Compound & Symmetry & Method & Result \\
\hline
xenotime-type scandium phosphate & - & GW (G0W0 from r²SCAN) & computed minimum direct energy gap 8.28 eV; quasiparticle weight at the valence band maximum 0.79; quasi-particle pole strength at the conduction band bottom 0.78 \\
Sr$_{6}$Bi$_{2}$Ga$_{12}$O$_{27}$ & No. 146 & DFT-r2SCAN & computed minimum direct energy gap 3.65 eV; computed E$_{g}$^SOC 3.35 eV \\